Computed values

An O atom (bonded to 1 In, 1 Ga and 1 Zn; 3.82 Å from the defect) at interstitial H (charge +1; as a hydroxyl; nearest metals Zn at 2.4 Å, In at 2.5 Å, In at 2.7 Å, In at 2.7 Å and Zn at 3.6 Å) in reduced-density amorphous InGaZnO$_4$ (ρ = 5.24 g cm⁻³) was studied in HSE06 on r2SCAN geometries (remark: such values missed their lab check; a learned potential made the glass), where its electric quadrupole coupling constant C_Q of the O-17 nucleus equals 4.40 MHz.